Calculated properties

Formula & Symmetry & System & Functional & Remark & Result \\
\hline
cubic W & Pm-3n & diffusion of interstitial Cr & PBEsol on r2SCAN geometries & not checked against measurements & solution energy at the highest saddle (against bulk Cr) 6.38 eV \\
tetragonal WSi$_2$ & I4/mmm & diffusion of interstitial Nb & PBEsol on r2SCAN geometries & not checked against measurements; may not be converged with the cell's size & solution energy at the highest saddle (against bulk Nb) 9.53 eV \\
hexagonal Hf & P6$_3$/mmc & diffusion of interstitial Li & r2SCAN meta-GGA & not checked against measurements & solution energy at the highest saddle (against bulk Li) 3.14 eV \\
hexagonal TiB$_2$ & P6/mmm & diffusion of interstitial Cr & optB86b-vdW on r2SCAN geometries & not checked against measurements; may not be converged with the cell's size & solution energy at the highest saddle (against bulk Cr) 9.69 eV \\